DFT results

amorphous ternary oxide containing indium and gallium in a mole ratio of 3 to 1, In atom (bonded to 5 O; to 6 O without the defect; 2.55 Å from the defect) at an O vacancy holding one H (charge -1; as H on metal; the missing O was bonded to 3 In and 1 Ga; nearest metals In at 2.0 Å, Ga at 2.1 Å, In at 2.5 Å, In at 3.3 Å and In at 3.6 Å) by DFT-r2SCAN (remark: not checked against measurements; a learned potential made the glass; it may ionize in a larger cell; metals trap two of the electrons, and in HSE06 such forms are almost never as stable as charge +1; includes a lasting rearrangement of the glass; without the cell's charged background, about 0.2 eV higher per unit of positive charge; with the core hole its sign may differ) → initial-state In 1s binding-energy shift (relative to its element's mean in the defect-free film) 0.25 eV, initial-state In 1s binding-energy shift (relative to the same atom without the defect) -0.03 eV